First-principles data

4H-ZnSe, relaxed from P63mc polymorph 2
functional: DFT-r2SCAN
crystal density: 5.270 g/cm3
average nearest-neighbor distance ⟨d_NN⟩: 2.453 Å
unit cell dimension a: 4.003 Å
lattice parameter c: 13.11 Å
minimum nearest-neighbour distance for Zn: 2.452 Å
expt.: ZnSe (cubic, F-43m): density 5.3 g/cm³

Sr₂LaWO₆ (C2/m)
functional: CHGNet 0.3.0 (machine-learned potential)
remark: without LO-TO splitting
highest phonon wavenumber at q = 0 (without LO–TO splitting): 706 1/cm